Computed values

At the MACE-MPA-0 (machine-learned potential) level, monoclinic TaNbN2 [C2/m, No. 12] (ε_biax = +3% in the (001) plane) shows a ΔE vs. the undeformed cell of 35.41 meV per atom and a mean biaxial stress (tension positive) of 16.54 GPa.
According to SevenNet-l3i5 (machine-learned potential), AgLaNCl [R3m] (+3% biaxial strain in the (0001) plane, other dimensions held) has a ΔE vs. the undeformed cell of 18.27 meV per atom and a mean biaxial stress (tension positive) of 4.435 GPa.
According to MACE-MPA-0 (machine-learned potential), trigonal Cu2ZnSnO4 [P-3m1, No. 164] (ε_biax = -2.4% in the (0001) plane) has a ΔE vs. the undeformed cell of 7.870 meV per atom and a mean biaxial stress (tension positive) of -3.859 GPa.
At the r2SCAN level, monoclinic Cd8Se3Te5 [Pm, No. 6] (-1.2% [010] uniaxial strain) shows a ΔE vs. the undeformed cell of 0.703 meV per atom and a longitudinal stress in uniaxial tension (+) or compression (−) of -0.506 GPa.
According to PBE, rhombohedral Hf3Zr2N5 [R-3m, No. 166] (ε_biax = +2% in the (0001) plane) (remark: doubtful) has a ΔE vs. the undeformed cell of 12.43 meV per atom.
At the SevenNet-0 (machine-learned potential) level, orthorhombic MnFePtNi9 [Amm2, No. 38] (ε_biax = +1.2% in the (001) plane) shows a ΔE vs. the undeformed cell of 2.998 meV per atom and a mean biaxial stress (tension positive) of 3.477 GPa.
At the PBE level, CuAu-ordered Ga2PAs (ε_biax = +0.5% in the (001) plane) shows a ΔE vs. the undeformed cell of 0.333 meV per atom and a mean biaxial stress (tension positive) of 0.588 GPa.
According to Tersoff (force field), orthorhombic SiGe [Iba2, No. 45] (ε_biax = +1.2% in the (001) plane) has a ΔE vs. the undeformed cell of 2.457 meV per atom and a mean biaxial stress (tension positive) of 1.667 GPa.
According to PBE+D3(BJ), trigonal HgMg2SeTe2 [P3m1, No. 156] (ε_biax = +2.4% in the (0001) plane) has a ΔE vs. the undeformed cell of 7.606 meV per atom and a mean biaxial stress (tension positive) of 1.587 GPa.
According to Stillinger-Weber (force field), wurtzite zinc sulphide [P63mc, No. 186] (ε_biax = -1% in the (10-10) plane) has a ΔE vs. the undeformed cell of 1.284 meV per atom and a mean biaxial stress (tension positive) of -1.101 GPa.
According to PET-OMAD-S (machine-learned potential), orthorhombic Nb2AsP [Imm2, No. 44] (-1.5% [010] uniaxial strain) has a ΔE vs. the undeformed cell of 1.810 meV per atom and a longitudinal stress in uniaxial tension (+) or compression (−) of -2.365 GPa.
According to MACE-MPA-0 (machine-learned potential), trigonal Ga3AlAsSb3 [P3m1, No. 156] (ε_biax = +1% in the (10-10) plane) has a ΔE vs. the undeformed cell of 1.760 meV per atom and a mean biaxial stress (tension positive) of 0.981 GPa.
According to PBE, Zn2CdGa2GeO8 [Cm] (-0.5% uniaxial strain along [010]) has a ΔE vs. the undeformed cell of 0.151 meV per atom and a longitudinal stress in uniaxial tension (+) or compression (−) of -0.703 GPa.
According to revPBE, monoclinic Ta5Nb [P2/m, No. 10] (+2.4% [001] uniaxial strain) (remark: doubtful: it includes the strain energy of another functional's geometry) has a ΔE vs. the undeformed cell of -2.452 meV per atom.
According to MACE-MPA-0 (machine-learned potential), orthorhombic ScPb2TaO6 [Pmm2, No. 25] (+2% [001] uniaxial strain) has a ΔE vs. the undeformed cell of 0.990 meV per atom and a longitudinal stress in uniaxial tension (+) or compression (−) of 1.006 GPa.
According to rev-vdW-DF2, Ag2TaNbO6 [R3] (+2% biaxial strain in the (0001) plane, other dimensions held) has a ΔE vs. the undeformed cell of 10.14 meV per atom and a mean biaxial stress (tension positive) of 6.240 GPa.